Simulation summary

compound & symmetry & method & result \\
\hline
Sm3InC & Pm-3m & PBEsol & thermal pressure coefficient at 300 K (PBEsol) 1.84 MPa/K \\
PaRe2 & I41/amd & PBEsol & thermal pressure coefficient at 300 K (PBEsol) 3.38 MPa/K; magnitude of the PBEsol mean coefficient of linear thermal expansion α$_L$ at 300 K 4.7 ppm/K \\
Hf$_2$BN & R$\bar{3}$m & PBEsol & thermal pressure coefficient at 300 K (PBEsol) 3.85 MPa/K; magnitude of the PBEsol mean coefficient of linear thermal expansion α$_L$ at 300 K 5.6 ppm/K \\
ErPO4 & Cmcm & PBEsol & thermal pressure coefficient at 300 K (PBEsol) 2.76 MPa/K; PBEsol spread in the coefficients of thermal expansion along the three axes at T = 300 K 11.0 ppm/K \\
SrPmAlO$_4$ & I4mm & PBEsol & thermal pressure coefficient at 300 K (PBEsol) 5.61 MPa/K \\
hexagonal TiB$_2$ & - & PBEsol & thermal pressure coefficient at 300 K (PBEsol) 3.70 MPa/K \\
ZrBeSi & I41md & PBEsol & thermal pressure coefficient at 300 K (PBEsol) 3.04 MPa/K \\
YbAgAs & P-62m & PBEsol & thermal pressure coefficient at 300 K (PBEsol) 3.96 MPa/K \\
CuSi$_2$P$_3$ & Imm2 & PBEsol & thermal pressure coefficient at 300 K (PBEsol) 1.34 MPa/K \\
BaNdBi$_6$ & Fm$\bar{3}$m & PBEsol & thermal pressure coefficient at 300 K (PBEsol) 3.61 MPa/K; (∂T/∂P)_S at 300 K from PBEsol 14.9 K/GPa \\
InSnP & P3m1 & PBEsol & thermal pressure coefficient at 300 K (PBEsol) 0.81 MPa/K \\
wurtzite AlP & P63mc & PBEsol & thermal pressure coefficient at 300 K (PBEsol) 0.75 MPa/K; magnitude of the PBEsol mean coefficient of linear thermal expansion α$_L$ at 300 K 2.9 ppm/K \\
DyTaN2 & P63/mmc & PBEsol & thermal pressure coefficient at 300 K (PBEsol) 4.13 MPa/K; magnitude of the PBEsol mean coefficient of linear thermal expansion α$_L$ at 300 K 5.2 ppm/K \\
FeB-type ThSi & - & PBEsol & thermal pressure coefficient at 300 K (PBEsol) 2.39 MPa/K; magnitude of the PBEsol isochoric thermal pressure coefficient γ$_V$ at 300 K 2.39 MPa/K \\
Ta3B2 & P4/mbm & PBEsol & thermal pressure coefficient at 300 K (PBEsol) 4.06 MPa/K; magnitude of the PBEsol mean coefficient of linear thermal expansion α$_L$ at 300 K 5.0 ppm/K \\
Al$_2$BC & R$\bar{3}$m & PBEsol & thermal pressure coefficient at 300 K (PBEsol) 5.86 MPa/K \\
DyTaOs$_2$ & Fm$\bar{3}$m & PBEsol & thermal pressure coefficient at 300 K (PBEsol) 4.32 MPa/K; magnitude of the PBEsol mean coefficient of linear thermal expansion α$_L$ at 300 K 6.4 ppm/K \\
rock-salt ScP & Fm-3m & PBEsol & thermal pressure coefficient at 300 K (PBEsol) 2.84 MPa/K \\
RaZrO$_3$ & Pm$\bar{3}$m & PBEsol & thermal pressure coefficient at 300 K (PBEsol) 3.36 MPa/K; magnitude of the PBEsol isochoric thermal pressure coefficient γ$_V$ at 300 K 3.36 MPa/K \\
ZrTi$_2$ & P6/mmm & PBEsol & thermal pressure coefficient at 300 K (PBEsol) 2.24 MPa/K \\
B2 AuZn & Pm$\bar{3}$m & PBEsol & thermal pressure coefficient at 300 K (PBEsol) 9.81 MPa/K; B(α$_V$/3)² at 300 K calculated with PBEsol 70.0 J/(m³ K²) \\
LuPO$_4$ & Cmcm & PBEsol & thermal pressure coefficient at 300 K (PBEsol) 2.89 MPa/K; PBEsol spread in the coefficients of thermal expansion along the three axes at T = 300 K 11.8 ppm/K \\
NbRh3 & Pm-3m & PBEsol & thermal pressure coefficient at 300 K (PBEsol) 6.29 MPa/K; magnitude of the PBEsol mean coefficient of linear thermal expansion α$_L$ at 300 K 7.5 ppm/K \\
zinc-blende BeO & - & PBEsol & thermal pressure coefficient at 300 K (PBEsol) 3.01 MPa/K; magnitude of the PBEsol mean coefficient of linear thermal expansion α$_L$ at 300 K 4.8 ppm/K \\
rock-salt ZrB & - & PBEsol & thermal pressure coefficient at 300 K (PBEsol) 2.88 MPa/K \\
hexagonal MoP & - & PBEsol & thermal pressure coefficient at 300 K (PBEsol) 3.69 MPa/K; magnitude of the PBEsol mean coefficient of linear thermal expansion α$_L$ at 300 K 5.4 ppm/K \\
Li2PrBr3 & R3m & PBEsol & thermal pressure coefficient at 300 K (PBEsol) 3.44 MPa/K; (∂T/∂P)_S at 300 K from PBEsol 15.7 K/GPa \\
B1 ZrC & - & PBEsol & thermal pressure coefficient at 300 K (PBEsol) 3.87 MPa/K \\
YCuSi & P6$_3$/mmc & PBEsol & thermal pressure coefficient at 300 K (PBEsol) 2.54 MPa/K \\
Hf$_4$Zr$_4$N & P3m1 & PBEsol & thermal pressure coefficient at 300 K (PBEsol) 2.22 MPa/K; magnitude of the PBEsol isochoric thermal pressure coefficient γ$_V$ at 300 K 2.22 MPa/K \\
LaRuGeSi & Cmcm & PBEsol & thermal pressure coefficient at 300 K (PBEsol) 2.94 MPa/K \\
Sc2PtGa3 & P3m1 & PBEsol & thermal pressure coefficient at 300 K (PBEsol) 2.94 MPa/K \\